First-principles data

compound  space group  functional  volume per atom [Å3/atom]
Y4GaPS2  P2/m  r2SCAN  23
PdInAu2Sn2  R3m  HSEsol  22